Simulation summary

* bare β-Si<sub>3</sub>N<sub>4</sub> (10-10) surface, C atom (bonded to 2 O and C, and to Si of the surface) of intact adsorbed acetic acid, adsorbed at an areal density of 0.76/nm²: r²SCAN+rVV10 (remark: at best metastable, as a reacted form is lower; a bond of the surface opens) shortest bond length C-O 1.40 Å, longest bond length C-O 1.50 Å, bond length C-C 1.50 Å, bond length C-Si (to the surface) 1.94 Å, height above the adsorbate-free surface's top heavy atom 2.2 Å
* Ge(110) with a single hydrogen atom chemisorbed on each first-layer germanium atom, etch step F2(g) → F (on a further Ge) + F (on a further H), with the surface's Ge-Ge and Ge-H parted, which frees HF, with the surface's Ge-Ge formed (the first reaction of F2 near the Ge-Ge back bond of (*Ge)(*GeH)GeF2; once the site has reacted with 1 HF), simulation box with 1.36 nm² in-plane area: r²SCAN+rVV10 (remark: the saddle may be that of another motion) zero-point correction to the activation barrier (from the adsorbed state) -0.01 eV, zero-point correction to the transition-state energy (relative to the separated reactants) 0.00 eV
* gaseous Co(EtCp)2: PW6B95-D3(BJ)//ωB97X-D3(BJ) energy of the quartet relative to the doublet 22.4 kJ/mol
* adsorbate-free Ti(0001), surface Ti atom (bonded to H and 9 Ti, and to Si of the adsorbate; 0.1 Å above the adsorbate-free surface's top heavy atom) beside the adsorbed product of the step SiH4 → SiH3* + H*, adsorbed at an areal density of 0.84/nm²: r²SCAN ΔSCF on r²SCAN+rVV10 geometries (remark: its lab check passed, but had no case like this; the product may have lower forms) core-level Ti 2p3/2 binding energy (from the Fermi level, calibrated to one measured line) 453.59 eV, core-level Ti 2p3/2 binding-energy shift (relative to the substrate's own line) -0.14 eV, initial-state part of the Ti 2p3/2 shift (relative to the substrate's own line) -0.04 eV, final-state (screening) part of the Ti 2p3/2 shift (relative to the substrate's own line) -0.10 eV
* amorphous In-Zn mixed oxide with a molar In-to-Zn ratio of 1:1, H atom (of a hydroxyl; nearest O at 0.974 and 2.14 Å; its O has Zn at 2.04 Å (which has 4 O), Zn at 2.12 Å (4 O), In at 2.36 Å (5 O)) at interstitial H (charge -1; as a hydroxyl; nearest metals Zn at 2.3 Å, Zn at 2.5 Å, In at 2.8 Å, Zn at 3.3 Å and In at 3.3 Å): LAK on r²SCAN geometries (remark: such values missed their lab check, which had only other elements; a learned potential made the glass; it may ionize in a larger cell; metals trap two of the electrons, and in HSE06 such forms are almost never as stable as charge +1) quadrupole coupling C_Q of ²H 0.279 MHz, field-gradient asymmetry η 0.05
* the reaction SiH2Cl2* → SiHCl2* + H* on Si-terminated IrSi(011) (axes b < a < c) precovered with 10.2 F per nm², 1.57 nm² cell: rev-vdW-DF2 (remark: this method missed its lab check on clean surfaces' barriers; the layer has a lower arrangement that the search missed; the surface itself rearranges; counts from the reactant's rearranged layer; the search may have missed a lower arrangement of the layer; may include a further rebuilding of the surface; it binds differently on the clean surface) energy of the transition state less that on the clean surface, both relative to the gas 0.75 eV
* amorphous indium gallium zinc oxide with an atomic ratio of In:Ga:Zn = 3:1:2, In atom (neighbours O at 2.14, 2.23, 2.24, 2.24 and 2.42 Å; H at 1.81 Å; nearest metal Zn at 3.01 Å; 1.8 Å from the defect) at an O vacancy with one H 2.1 Å away (charge -1; as H on metal; the missing O was bonded to 3 In; the metals nearest to the vacant site are In at 1.8 Å, In at 2.1 Å, In at 2.5 Å, In at 3.7 Å and In at 3.7 Å): DFT-r2SCAN (remark: such values missed their lab check, which had only other elements; a learned potential made the glass; the structure isn't a minimum in HSE06; it may ionize in a larger cell; metals trap two of the electrons, and in HSE06 such forms are almost never as stable as charge +1) quadrupole coupling C_Q of ¹¹⁵In 310 MHz, field-gradient asymmetry η 0.52
* hydroxylated monoclinic ZrO<sub>2</sub>(-111) surface (4.5 bridging OH/nm²), N atom (in C7H12NZr; bonded to 2 C and Zr, and to Zr of the surface) of the adsorbed product of the step O-Zr(C5H5)(NMe2)2* → O-ZrH(C5H5)(NMe2)* + MeN=CH2 (earlier: ZrCp(NMe2)3 binds at O-H and loses NMe2 as HNMe2), adsorbed at an areal density of 0.75/nm²: r²SCAN on r²SCAN+rVV10 geometries (remark: the product may have lower forms) Bader charge of N (ground state) -1.31 e, Bader charge of N (with the core hole, counting its charge) -1.22 e, adsorbate's gain of Bader electrons with the core hole (which overstates the charge transfer) 0.22
* trigonal divanadium nitride in P-31m, rhodium impurity atoms dissolved, chemical-potential range limited by precipitation of the pure elements or by vacancies forming spontaneously, without other compounds as competing phases: optB86b-vdW on r²SCAN geometries (remark: the same calculation in r2SCAN missed its lab check) equilibrium activation energy of diffusion by V vacancies, from its most stable site (V-rich) 5.11 eV, equilibrium activation energy of diffusion by V vacancies, from its most stable site (N-rich) 3.47 eV
* SiH3N(CH3)2 adsorbed on Si-terminated tetragonal WSi2(112) precovered with 4.0 N(CH3)2 per nm², 1.24 nm² cell: rev-vdW-DF2 net Bader charge on the adsorbate 0.01 e, work function change on adsorption -0.11 eV, highest harmonic wavenumber of the adsorbate 3001 cm-1
* a bilayer of PtSSe (S-Pt-Se from the bottom) on GaS sliding from AbbA BcA to AbbA CaB stacking, sites lettered from the bottom, anions in capitals, strained to a common lattice: DFT (LDA) (remark: not checked against measurements; the LDA lacks long-range dispersion) interlayer binding energy (in AbbA BcA stacking) 11.41 meV/Å²
* the reaction SiH3Cl* → SiH2Cl* + H* on Si-terminated PtSi(011) (axes b < a < c) precovered with 15.8 Si per nm², 1.58 nm² cell: rev-vdW-DF2 (remark: the search may have missed a lower arrangement of the layer) Si-H distance in the transition state (breaking bond) 1.62 Å, magnitude of the transition state's imaginary frequency (rigid slab) 206 cm-1, net Bader charge on the adsorbate in the transition state -0.24 e, zero-point correction to the forward barrier -0.06 eV
* bixbyite indium(III) oxide, tellurium at the oxygen position (TeO), net spin moment: 0 μB for charge +6, 1 μB for charge +5, metastable defect configuration for charge +6: DD-r²SCAN (remark: it has rearranged away from the named sites; a lower state was found; one charge is never the lowest (negative U); an unsure charge correction) transition level above valence band (+6/+5) 1.72 eV, transition level below conduction band (+6/+5) 1.80 eV
* the aqueous cleavage of the Si-O bond of Si(CH3)(OH)2-OH (a cluster model of a low-k organosilicate) by acid hydrolysis with H3O⁺, 3 further explicit waters, etchant at 1 mol/L, associative path: DLPNO-CCSD(T)/CBS//B3LYP-D4 plus ωB97M-V/SMD solvation (remark: this method missed its lab check; the change with temperature is unreliable; probably too high, as the hydronium must stay beside the bond) log10 of the Eyring rate per bond in s⁻¹ (80 °C, 1 mol/L of etchant) -0.8, log10 of the Eyring rate per bond in s⁻¹ (160 °C, 1 mol/L of etchant) -0.1
* the aqueous cleavage of the Si-N bond of Si(NHSiH3)(NH2)2-NH2 (a cluster model of silicon nitride) by HF with H3PO4, 3 further explicit waters, etchant at 1 mol/L, its parts already together, associative path: ωB97M-V/C-PCM//B3LYP-D4 (remark: this method missed its lab check) Gibbs energy of the fourth transition state relative to the separated reactants (Si-O breaks and H transfer, 25 °C) -9.3 kJ/mol, Gibbs energy of the fourth intermediate relative to the separated reactants (adduct, 25 °C) -71.3 kJ/mol, Gibbs energy of the fifth transition state relative to the separated reactants (Si-N breaks, 25 °C) -45.1 kJ/mol, Gibbs energy of the product complex relative to the separated reactants (25 °C) -97.8 kJ/mol
* HI adsorbed on the I-precovered (6.0 nm⁻²), Co/Si-terminated CoSi(100) surface, slab area 1.17 × 10⁻¹⁴ cm² per cell: rev-vdW-DF2 (remark: this method missed its lab check on clean surfaces) adsorption energy (negative if bound) -0.31 eV
* tetragonal niobium trialuminide in I4/mmm, cadmium at the niobium position (CdNb), chemical-potential range limited by precipitation of the pure elements or by vacancies forming spontaneously, without other compounds as competing phases: optB86b-vdW on r²SCAN geometries (remark: not checked against measurements) solution energy (Nb-rich, Cd from bulk Cd) 3.34 eV, solution energy (Al-rich, Cd from bulk Cd) 1.66 eV
* α-AlF<sub>3</sub>(01-12) at the hexacoordinated surface site, reaction Al* + F* + Ga(NMe2)3(g) → Al(NMe2)* + GaF(NMe2)2(g) at a top Al atom (originally bonded to 6 F), periodic surface cell, 1.92 nm² in area: HSE06-D3(BJ)//r²SCAN+rVV10 (remark: not checked against measurements) reaction energy of the ligand's uptake 0.45 eV
* InGaZnO<sub>4</sub> (amorphous, quench rate = 270 K/ps), In atom (with a share of the trapped electrons; neighbours O at 2.16, 2.22, 2.23 and 2.34 Å; nearest metal Zn at 2.61 Å; 1.88 Å from the defect) at an O vacancy with one H 3.6 Å away (charge -1; as H on metal; the missing O was bonded to 2 In and 1 Ga; the metals nearest to the vacant site are Zn at 1.5 Å, In at 1.9 Å, Zn at 2.1 Å, Zn at 2.6 Å and Ga at 3.0 Å): DFT-r2SCAN (remark: such values missed their lab check, which had only other elements; a learned potential made the glass; metals trap two of the electrons, and in HSE06 such forms are almost never as stable as charge +1; includes a lasting rearrangement of the glass) quadrupole coupling C_Q of ¹¹⁵In -383 MHz, field-gradient asymmetry η 0.49
* Al atom inserted into amorphous GeS<sub>2</sub>, 0 charge state, average over supercells: PBEsol on r²SCAN geometries (remark: not checked against measurements; a learned potential made the glass; charge or spin leaves the guest in some cells; the guest binds to a flaw of the glass in some cells; a lower path may be missing) barrier to migrate 10 Å from its lowest site 2.67 eV
* cubic ordered Mg<sub>0.25</sub>Zn<sub>0.75</sub>Se in P-43m, iron at the magnesium position (FeMg), ordered alloy, chemical potentials referenced to the elemental phases: rev-vdW-DF2 with HSE06 band edges (remark: not checked against measurements) formation energy with Fermi level in mid gap 2.67 eV, most stable charge with Fermi level in mid gap 0.00 e
* aqueous conversion of [MoO(HPO4)(H2O)4] (distorted octahedral, singlet, ligand bound by 1 phosphoryl O, protonated at phosphoryl O) to [Mo(H2PO4)(OH)3(H2O)2] (octahedral, triplet, ligand bound by 1 phosphoryl O, protonated at phosphoryl O ×2), balanced by liquid water; ligand, in any protonation state: phosphate: PBE0-D3(BJ)/SMD//B3LYP-D4 with no outer waters (remark: not checked against measurements) standard Gibbs energy change at 25 °C -26.2 kJ/mol
* Fe_3 adsorbed on TMS-functionalized α-cristobalite SiO<sub>2</sub>(101) (2.4 O-TMS and 2.4 OH groups per nm²): r²SCAN+rVV10 (remark: this method missed its lab check; reactions weren't searched for, so a lower one may exist) energy of a form that breaks surface bonds, relative to the lowest intact form -2.41 eV
* B solute at the Σ11 (113)/[1-10] symmetrical tilt grain boundary of bcc W, one segregated atom for every 1.00 nm² of boundary: DFT-r2SCAN (remark: only its sign was checked against measurements) Rice-Wang change in the work of separation per solute atom (negative if embrittling) (solute at its most stable site on either fracture surface) 0.60 eV, change in the work of separation per area (solute at its most stable site on either fracture surface) 0.10 J/m²